Formula & System & Functional & Remark & Initial-state contribution to the O 1s binding energy shift from the average over O atoms in the defect-free film [eV] & Initial-state O 1s core-level binding energy shift relative to the same atom in the defect-free structure [eV] \\
\hline
amorphous indium gallium zinc oxide with an atomic ratio of In:Ga:Zn = 10:1:1 & O atom (bonded to 3 In and 1 Zn; 3.25 Å from the defect) at an O vacancy holding one H (charge +1; as H on metal; the missing O was bonded to 3 In and 1 Zn; nearest metals In at 2.2 Å, In at 2.3 Å, Zn at 2.7 Å, In at 2.7 Å and Zn at 3.6 Å) & r²SCAN & not checked against measurements; a learned potential made the glass; without the cell's charged background, about 0.2 eV higher per unit of positive charge; with the core hole its sign may differ & 0.39 & 0.19 \\
glassy In2O3 & O atom (bonded to 4 In; 3.26 Å from the defect) at interstitial H (charge -1; as a hydroxyl; nearest metals In at 2.7 Å, In at 2.8 Å, In at 2.9 Å, In at 3.2 Å and In at 3.7 Å) & r²SCAN & not checked against measurements; a learned potential made the glass; metals trap two of the electrons, and in HSE06 such forms are almost never as stable as charge +1; without the cell's charged background, about 0.2 eV higher per unit of positive charge; with the core hole its sign may differ & 0.59 & 0.21 \\
amorphous indium gallium zinc oxide with an atomic ratio of In:Ga:Zn = 5:1:3 & O atom (bonded to 3 In and 1 Zn; 2.70 Å from the defect) at an O vacancy holding one H (charge -1; as H on metal; the missing O was bonded to 3 In and 1 Zn; nearest metals In at 1.6 Å, In at 2.0 Å, Zn at 2.1 Å, In at 2.7 Å and In at 3.4 Å) & r²SCAN & not checked against measurements; a learned potential made the glass; it may ionize in a larger cell; metals trap two of the electrons, and in HSE06 such forms are almost never as stable as charge +1; without the cell's charged background, about 0.2 eV higher per unit of positive charge; with the core hole its sign may differ & 0.05 & -0.02 \\
low-density non-crystalline InGaZnO4 (mass density 5.24 g/cm³) & O atom (bonded to 2 Ga and 1 Zn; 3.34 Å from the defect) at an O vacancy holding one H (charge -1; as H on metal; the missing O was bonded to 2 In and 1 Zn; nearest metals In at 1.5 Å, In at 1.8 Å, Zn at 2.1 Å, Ga at 3.3 Å and Zn at 3.5 Å) & r²SCAN & not checked against measurements; a learned potential made the glass; it may ionize in a larger cell; metals trap two of the electrons, and in HSE06 such forms are almost never as stable as charge +1; without the cell's charged background, about 0.2 eV higher per unit of positive charge; with the core hole its sign may differ & 0.05 & 0.03 \\
amorphous indium gallium zinc oxide with an atomic ratio of In:Ga:Zn = 1:4:1 & O atom (bonded to 1 In and 3 Ga; 2.48 Å from the defect) at an O vacancy holding one H (charge -1; as H on metal; the missing O was bonded to 1 In, 1 Ga and 2 Zn; nearest metals Zn at 1.9 Å, Zn at 2.0 Å, Ga at 2.2 Å, In at 2.2 Å and Ga at 3.4 Å) & r²SCAN & not checked against measurements; a learned potential made the glass; metals trap two of the electrons, and in HSE06 such forms are almost never as stable as charge +1; includes a lasting rearrangement of the glass; without the cell's charged background, about 0.2 eV higher per unit of positive charge; with the core hole its sign may differ & -0.22 & -0.15 \\
amorphous In-Ga mixed oxide with a molar In-to-Ga ratio of 2:1 & O atom (of a hydroxyl; neighbours In at 2.13 Å (which has 6 O), In at 2.29 Å (6 O), In at 2.31 Å (5 O); H at 0.989 Å; 0.99 Å from the defect) at interstitial H (charge +1; as a hydroxyl; nearest metals In at 2.3 Å, In at 2.6 Å, In at 2.7 Å, In at 2.7 Å and Ga at 3.0 Å) & r²SCAN & not checked against measurements; a learned potential made the glass; without the cell's charged background, about 0.2 eV higher per unit of positive charge; with the core hole its sign may differ & 0.50 & 0.89 \\
amorphous In-Zn mixed oxide with a molar In-to-Zn ratio of 1:5 & O atom (bonded to 1 In and 3 Zn; 2.90 Å from the defect) at an O vacancy (charge +2; the missing O was bonded to 1 In and 3 Zn; nearest metals Zn at 1.7 Å, Zn at 1.9 Å, Zn at 2.5 Å, In at 2.7 Å and Zn at 3.3 Å) & r²SCAN & not checked against measurements; a learned potential made the glass; includes a lasting rearrangement of the glass; without the cell's charged background, about 0.2 eV higher per unit of positive charge; with the core hole its sign may differ & 0.03 & 0.00 \\
amorphous Ga-Zn oxide (Ga:Zn = 2:1) & O atom (bonded to 2 Ga and 1 Zn; 2.86 Å from the defect) at an O vacancy holding two H (charge +2; as one H on metal and a hydroxyl; the missing O was bonded to 2 Ga and 1 Zn; nearest metals Ga at 1.8 Å, Ga at 1.9 Å, Zn at 3.2 Å, Ga at 3.4 Å and Ga at 3.5 Å) & r²SCAN & not checked against measurements; a learned potential made the glass; without the cell's charged background, about 0.2 eV higher per unit of positive charge; with the core hole its sign may differ & 0.03 & 0.15 \\